First-principles data

- orthorhombic Ta3ReSe8 in Imm2: r²SCAN+rVV10 density of states N(E) averaged over approximately E_F ± 0.4 eV 0.363 states/eV per atom
- tetragonal ScZrS in P4/nmm, (1 0 0) surface, 9.0 Å film: HSE06 electron work function 3.15 eV
- Y3Pd2Sn3 in P31m, Pt substituting for Pd, 1 in 6: MVS density of states N(E) averaged over approximately E_F ± 0.4 eV 0.469 states/eV per atom
- tetragonal Ti2NbSi2 in P4/mbm, Mn substitutional on Ti, 1 in 12: r²SCAN+rVV10 (remark: doubtful: it includes the strain energy of another functional's geometry) substitutional energy 1.64 eV
- kesterite copper zinc germanium sulfide in I-4, Pb substitutional on Ge, 1 in 4: BLYP (remark: doubtful: the result may have an error that comes from the set-up or the analysis) theoretical largest gap near E_F 0.268 eV; vs experimental value: undoped Cu2ZnGeS4 (kesterite, I-4): band gap = 1.85 eV (direct)
- rhombohedral FeCo3N in R-3m: MACE-MPA-0 (machine-learned potential) V/N 10.3 Å^3/atom
- rhombohedral TiTa3RuCo7 in R3m, Fe substitutional on Ru, 1 in 4: PBEsol substitutional energy -0.12 eV
- perovskite InCrO3, (0 0 1) surface, 10.3 Å film: r2SCAN (remark: not the ground state) ionisation energy 5.08 eV
- rhombohedral Sr2ScBiO6 in R-3, (11-20) surface, 11.6 Å film: r2SCAN γ_surf 1.22 J/m²
- orthorhombic LiCaSb in Pnma: v2-sregTM theoretical minimum direct band gap 0.721 eV
- Ti2AlC MAX phase in P6_3/mmc, Nb substitutional on Ti, 1 in 16: r2SCAN cell length a 3.061 Å, cell length c 13.71 Å, doped-site bond distance d_avg, averaged over the 3 nearest neighbours 2.145 Å, change in cell volume per atom 0.350 %
- tetragonal MgNbGa2 in P4/mmm, Cd substitutional on Mg, 1 in 8: HSE06 density of states N(E) averaged over approximately E_F ± 0.4 eV 0.385 states/eV per atom
- monoclinic Mg5Ag5Zn2 in C2/m, Ga substitutional on Zn, 1 in 6: PBEsol substitutional energy -0.22 eV
- tetragonal RuIr2NiAl4 in P4mm, (1 1 0) surface, 4.2 Å film: BLYP electron work function 4.31 eV
- rhombohedral Ta2CrMn3 in R-3m: optPBE-vdW (remark: doubtful: it includes the strain energy of another functional's geometry) enthalpy of formation -0.20 eV/atom
- PtZnIn, (110) film, about 11 Å thick: LDA (remark: doubtful) density of states N(E) averaged over approximately E_F ± 0.2 eV 0.441 states/eV per atom